formula, theory, remark, energy of formation from CH4(g) and H2(g) [eV]
CH3CH/Ni(111), RPBE//rev-vdW-DF2, the same calculation in rev-vdW-DF2 missed its lab check, 2.16